At the HSE06 + spin-orbit coupling level, valence-band holes in CuAuSe4 (P2_1/m) shows a thermopower at 600 K for a doping level of 1e+18 cm⁻³ of 449 μV K⁻¹, a thermopower at 600 K for a doping level of 1e+19 cm⁻³ of 346 μV K⁻¹, a thermopower at 600 K for a doping level of 1e+20 cm⁻³ of 166 μV K⁻¹ and a thermopower at 600 K for a doping level of 1e+21 cm⁻³ of 68 μV K⁻¹.
According to r2SCAN + spin-orbit coupling, valence-band holes in 4H-Ge (remark: The undoped crystal's own electrons and holes change the coefficient by 10 μV/K or more up to 10¹⁸ per cm³ at 300 K, up to 10¹⁹ at 600 K and up to 10²⁰ at 900 K, and the second set's often at heavier doping and lower temperature too. Those values, of which some even have their sign reversed, hang on the gap, and on giving electrons and holes the same relaxation time. r2SCAN usually makes a gap too narrow. HSE06 gives these bands a gap of 0.53 eV) has a thermopower at 600 K for a doping level of 1e+18 cm⁻³ of -115 μV K⁻¹, a thermopower at 600 K for a doping level of 1e+19 cm⁻³ of 208 μV K⁻¹ and a thermopower at 600 K for a doping level of 1e+20 cm⁻³ of 129 μV K⁻¹.